Calculated properties

RPBE + harmonic transition-state theory on rescaled r²SCAN geometries and vibrations run on Ni2Al3 (space group #164), C interstitial migration, along the fastest diffusion direction, in the (001) plane (remark: not checked against measurements) finished: base-10 logarithm of the diffusivity D (m²/s) at 100 °C = -12.6, base-10 logarithm of the diffusivity D (m²/s) at 400 °C = -9.8, base-10 logarithm of the diffusivity D (m²/s) at 800 °C = -8.5, apparent activation energy of the diffusion coefficient at 400 °C = 0.46 eV, common logarithm of the diffusion frequency factor D₀ in m²/s at 400 °C = -6.4
PBEsol on rescaled r²SCAN geometries run on PtAl (space group #198), suspended 0.8 nm diameter [110]-oriented nanowire, 24 atoms/cell, cell formula Al12Pt12, 300 K, I ∥ wire axis (remark: not checked against measurements) finished: ballistic conductance G with a rigid -0.2 eV shift of the Fermi level = 3.32 G₀, ballistic conductance G with a rigid -0.1 eV shift of the Fermi level = 2.54 G₀, ballistic conductance G with a rigid +0.1 eV shift of the Fermi level = 2.32 G₀, ballistic conductance G with a rigid +0.2 eV shift of the Fermi level = 2.55 G₀
r²SCAN + SOC + Boltzmann transport with a constant mean free path run on Hf2SnC MAX phase (space group #194), DFT-r2SCAN optimised crystal structure (remark: the same calculation in r2SCAN missed its lab check) finished: apparent carrier density 1/(e·abs(⟨R_H⟩)) at 295 K = 3.09 ×10²² cm⁻³, Hall mobility at 295 K normalized to a 1 nm mean free path = 1.41 cm²/Vs
ωB97M-V//ωB97X-D3(BJ) run on unimolecular decomposition of HfH3(SH)(g) to HfH2(SH)(g) and H(g) (remark: not checked against measurements) finished: bond cleavage energy at 0 K = 3.37 eV
r²SCAN+rVV10 run on H-free amorphous silicon oxycarbide with 9 at.% C (Si42C10O64 model), one CO2 molecule, at the bottleneck of one cell, ring of 6 Si, 2 C and 4 O atoms, centered 1.61 Å from the nearest atom of the unperturbed glass, shortest contact O–O 2.32 Å (remark: not checked against measurements; the glass is a bond-switching model; for the intact gas, which may also react with the glass) finished: E_TS − E_gas for permeation (TS: highest point of the easiest path through the glass, gas: free-gas reference state) = 2.92 eV, diffusion energy barrier ΔE_diff (top of the easiest pathway through the glass, with the lowest-energy site as zero) = 3.47 eV, zero-point vibrational energy correction to the permeation barrier height = 0.06 eV
HSE06 on r²SCAN geometries run on heavily phosphorus-doped SiGe (F-43m, 1.5×10²¹ dopant atoms/cm³ on 6.25% of the germanium sites), periodically doped ordered alloy, neutral impurities, r2SCAN cell parameters from before doping, excluding SOC (remark: this method missed its lab check; the sampled k-points may miss some valleys) finished: Fermi energy E_F above the valence-band maximum (VBM) = 1.427 eV, m*_e,opt = 0.383 m_0, plasma energy E_p without background dielectric screening = 2.30 eV
HSE run on substitutional fluorine impurity (F_O) in low-density (5.24 g cm⁻³) amorphous InGaZnO4, site: O, original coordination: 2 Zn (1.86, 1.89 Å) + 1 In (2.05 Å), Fermi level: CBM, reference states: ½F2 and ½O2 (remark: a learned potential made the glass; not checked against measurements; one site in one model) finished: charged-state formation energy (q = +1) = -0.91 eV
r²SCAN+rVV10 run on clean Ru(0001), surface Ru atom (bonded to 9 Ru, and to N of the adsorbate; 0.1 Å above the adsorbate-free surface's top heavy atom) beside reacted SiMe3(NHSiMe3) (split into C5H16NSi2 (on Ru) and CH3 (on Ru)), adsorbate coverage of 0.99 per nm² (remark: other products may be lower) finished: min. Ru-Ru bond distance = 2.60 Å, longest Ru–Ru bond length = 2.80 Å, substrate–adsorbate bond distance d(Ru–N) = 2.24 Å
rev-vdW-DF2 run on C2 adsorbed on Al/Sc-terminated Al3Sc(111) precovered with 13.8 Al per nm², 1.16 nm² cell finished: Bader net charge Q_ads = -4.11 e, adsorbate-induced work function change = -0.07 eV, ω_max of the adsorbate (harmonic) = 779 cm^-1
TASK run on Ti2InC MAX phase (remark: not checked against measurements) finished: ρ₀λ product along a (constant mean free path approximation) = 14.5 ×10⁻¹⁶ Ω m², (ρ₀λ)_c, constant mean free path = 76.9 ×10⁻¹⁶ Ω m², product of bulk resistivity and electron mean free path, averaged over current directions, with constant mean free path = 19.9 ×10⁻¹⁶ Ω m²
r²SCAN+rVV10 run on PCl3 on an initially clean (100) surface of TiN, coverage 0.86 per nm², reacted: split into PCl2 (on Ti) and Cl (on Ti), 1 P-Cl bond opened finished: total Bader charge of the atoms originally in the adsorbate = -1.32 e, work function shift upon adsorption = 1.48 eV
B2GP-PLYP-D3(BJ)//ωB97X-D3(BJ) run on gas-phase dissociation SiEt(NMe2)3 → SiEt(NMe2)2 + NMe2 (remark: not checked against measurements) finished: bond cleavage energy at 0 K = 4.14 eV
ωB97M-V/SMD//B3LYP-D4 run on aqueous Ge(OH)3-H + HF reaction (Ge-H cleavage), plus 3 explicit H2O, etchant conc. 1 M, proceeding associatively (remark: this method missed its lab check; the change with temperature is unreliable; ωB97M-V's barriers for Ge and SiGe are far above those from measured etch rates) finished: Gibbs free energy barrier at 80 °C (largest rise from the reactants or any preceding minimum) = 131.0 kJ mol⁻¹, log10 of the reaction rate per bond in 1/s from the Eyring equation at 80 °C with 1 M etchant = -6.5
HSE06 + Boltzmann transport with a constant mean free path run on SrCd2 (space group Imma), r2SCAN structure, axes a < b < c (remark: not checked against measurements) finished: transverse ordinary magnetoresistance Δρ/ρ_0 (three-axis mean, B × mean free path = 100 T·nm) = 3.3 %, transverse ordinary magnetoresistance Δρ/ρ_0 (three-axis mean, B × mean free path = 1000 T·nm) = 73 %, three-axis-averaged longitudinal orbital magnetoresistance at Bλ = 100 T·nm = 2.0 %, three-axis-averaged longitudinal orbital magnetoresistance at Bλ = 1000 T·nm = 29 %
PBE0-D3(BJ)//ωB97X-D3(BJ) run on the gas-phase dissociative ionization e⁻ + SnMe3(OPh) → SnMe2(OPh) + CH3⁺ + 2 e⁻ (remark: not checked against measurements) finished: 0 K thermochemical threshold energy = 12.83 eV
LDA on r²SCAN+rVV10 geometries run on substrate-free ZrO2 film 8 cation layers thick, cut parallel to the (001) plane of the monoclinic P21/c crystal, H2O adsorbed on both faces, 2 per 27 Å² on each (remark: not checked against measurements) finished: energy with respect to the bulk monoclinic (P21/c) phase and isolated H2O at 0 K = -81.2 meV per cation